Computed values

Task: estimate the r²SCAN result for KPmO2 (R-3m) (remark: 4f levels left out).
Answer: ΔE_hull 0.0 meV per atom and mass per unit volume 5.16 g/cm³

Q: What does r²SCAN give for C13H11NO (No. 2)?
A: The r2SCAN band gap before spin-orbit correction is 3.34 eV.